{"compound": "ThGeSe", "space_group": "I4/mmm", "method": "r2SCAN meta-GGA", "formation energy [eV per atom]": -1.45}